{"formula": "hexagonal YGaO3", "sg": "P63cm", "xc": "r2SCAN", "density [g/cm³]": 5.58, "energy above competing phases [meV/atom]": 38, "cohesive energy [eV/atom]": 6.09}
{"formula": "cubic SrLaAl₄", "sg": "#216", "xc": "r2SCAN", "density [g/cm³]": 4.06, "energy above competing phases [meV/atom]": 18, "cohesive energy [eV/atom]": 3.75, "states at Fermi level [per eV per atom]": 0.52}
{"formula": "rhombohedral PdTe", "sg": "#166", "experimental value": "PdTe (P63/mmc): cohesive energy 626 kJ/mol, or 3.24 eV per atom (heats of formation); PdTe (kotulskite, nickeline type, P63/mmc): density 9.18 g/cm³", "xc": "r²SCAN+rVV10", "density [g/cm³]": 8.58, "energy above competing phases [meV/atom]": 72, "cohesive energy [eV/atom]": 3.78, "states at Fermi level [per eV per atom]": 0.49}
{"formula": "tetragonal HgCd₃Te₄", "sg": "#115", "xc": "r²SCAN+rVV10", "density [g/cm³]": 6.28, "energy above competing phases [meV/atom]": 3, "cohesive energy [eV/atom]": 2.27}
{"formula": "monoclinic Zn₁₅BeO₁₆", "sg": "#8", "xc": "LDA", "density [g/cm³]": 5.90, "energy above competing phases [meV/atom]": 14}
{"formula": "cubic Pb₂Tb₂O₇", "sg": "#227", "xc": "r²SCAN+rVV10", "density [g/cm³]": 9.26, "energy above competing phases [meV/atom]": -53}
{"formula": "Mn2Ir", "sg": "I4/mmm", "xc": "r2SCAN", "density [g/cm³]": 11.84, "energy above competing phases [meV/atom]": 19, "cohesive energy [eV/atom]": 4.92, "states at Fermi level [per eV per atom]": 0.33}
{"formula": "Mg2Si45B", "sg": "R3", "case": "no spin", "xc": "r2SCAN", "density [g/cm³]": 2.11, "cohesive energy [eV/atom]": 4.45, "states at Fermi level [per eV per atom]": 0.131}
{"formula": "orthorhombic MnFe₃O₅", "sg": "#63", "xc": "r²SCAN+U+rVV10", "density [g/cm³]": 5.50, "energy above competing phases [meV/atom]": 41}
{"formula": "Tl3NdS3", "sg": "P21/m", "xc": "r²SCAN+rVV10", "density [g/cm³]": 6.77, "energy above competing phases [meV/atom]": 1}
{"formula": "tetragonal CaZn₇Sn₈As₁₆", "sg": "#82", "xc": "HSEsol", "density [g/cm³]": 5.39, "energy above competing phases [meV/atom]": 43}
{"formula": "hexagonal Nb₄AlC₃", "sg": "#194", "experimental value": "density 6.98 g/cm³", "xc": "r²SCAN+rVV10", "density [g/cm³]": 6.99, "energy above competing phases [meV/atom]": 10, "cohesive energy [eV/atom]": 7.41, "states at Fermi level [per eV per atom]": 0.28}